DFT results

With PBEsol on HSE06 geometries, we obtain for the mean line of the regular As atoms inside the In0.5Ga0.5As in a stack of Al<sub>2</sub>O<sub>3</sub> on In<sub>0.5</sub>Ga<sub>0.5</sub>As(001) with As termination (remark: one small model of the interface; the alloy is an ordered stand-in) a standard deviation of the site-resolved initial-state As 3d XPS shifts of 0.08 eV.